Compound & Symmetry & System & Theory & Remark & Result & experiment \\
\hline
ScAl5As5Se & P1, triclinic & - & vdW-DF3-opt2 & - & calculated band gap 0.00 eV & - \\
Ca3Mn2CoRu3As6 & F222, orthorhombic & on the lattice of Ca3Mn2CoRu3P6 & DFT (r2SCAN) & doubtful & density of states within about 0.4 eV of the Fermi level 0.436 states/eV per atom; spin polarisation near the Fermi level -17.51 %; largest spin moment on one atom 2.294 μB & - \\
BaAuCu2 & R-3m, rhombohedral & - & PET-OMat-S (machine-learned potential) & - & formation energy -0.25 eV/atom & - \\
Rh2Co & C2/m, monoclinic & - & DFT (r2SCAN) & - & density of states within about 0.2 eV of the Fermi level 1.102 states/eV per atom; spin polarisation near the Fermi level 0.66 %; largest spin moment on one atom 2.129 μB & - \\
Mo2N & I41/amd & +1.2% shear strain between [110] and [001] & DFT-PBEsol & - & density of states within about 0.2 eV of the Fermi level 0.677 states/eV per atom; energy relative to the unstrained cell 0.301 meV/atom; shear stress 0.725 GPa & - \\
AgCd2InSe4 & I-42m & - & hybrid DFT (HSE06) & - & formation energy -0.66 eV/atom & - \\
zirconium trisulfide & P21/m, monoclinic & +2.25% shear strain between [001] and [010] & DD-RSH-CAM & - & calculated band gap 2.17 eV & unstrained ZrS3 (ZrSe3 type, P21/m): optical gap = 2.2 eV (optical absorption) \\
ordered inverse spinel zinc orthotitanate & - & -0.75% biaxial strain in the (001) plane & DFT (r2SCAN) & doubtful & hole mass (harmonic mean over directions) 1.630 m_e & - \\
NaBaCdSb & P-43m, cubic & - & r2SCANh+SOC & doubtful: it includes the strain energy of another functional's geometry & energy relative to the F-43m order 54.50 meV/atom & - \\
TaAlGe & Cmcm, orthorhombic & on the lattice of HfAlGe & DFT-PBEsol & - & density of states within about 0.2 eV of the Fermi level 0.322 states/eV per atom & - \\
TaCoNiAl5 & Pmm2 & on the lattice of TaNbNiAl5 & DFT (r2SCAN) & - & density of states within about 0.2 eV of the Fermi level 0.466 states/eV per atom; shear modulus (Hill average) 61.97 GPa; Young's modulus (Hill average) 153.3 GPa; Poisson's ratio (Hill average) 0.237; longitudinal speed of sound in a polycrystal 5.512 km/s; transverse speed of sound in a polycrystal 3.236 km/s & - \\
Ba2Al3GaSe8 & Pm, monoclinic & - & DFT-PBEsol & - & volume 28.2 Å³/atom & - \\